Calculated properties

crystal; space group; case; method; remark; electron effective mass [m_0]; expt.
Ti2SrBaO6; R3m, No. 160; -0.8% (0001) biaxial strain; DFT-PBE; -; 1.04; -
TiLa2CaO6; P21/c, No. 14; +1.5% strain applied along the [010] axis; DFT-r2SCAN; doubtful: the differences between the cells may be largely numerical noise or rounding; 1.88; -
ScLu2LaO6; P3m1, No. 156; -; LAK; -; 1.35; -
CsRbZrF6; P-3m1; -0.75% uniaxial strain along [1-100]; DFT-PBE; doubtful: the result may have an error that comes from the set-up or the analysis; 4.58; -
beta-Ge3N4; -; +3% (0001) biaxial strain; PW91; -; 0.21; -
Mo3WS8; -; sheet, +4.5% uniaxial strain along the shortest lattice vector, other dimensions fixed; DFT-r2SCAN; -; 0.36; -
Ge3Si3N8; Pm; -1.5% biaxial strain in the (001) plane; DFT (LDA); -; 0.48; -
Al2InScN4; Aem2, No. 39; -; DFT-PBE; -; 0.29; -
Al3GaN4; P-4m2, No. 115; -; TASK; -; 0.36; -
Ge2PBr; -; sheet; PBE+D2; -; 0.18; -
LuYO3; P21/m, No. 11; -; DFT-PBEsol; -; 0.88; -
TiO2; P3221, No. 154; +1.6% (0001) biaxial strain; DFT-PBE; -; 1.19; unstrained TiO2 (anatase, I41/amd): electron mass 1 m_e (single crystal)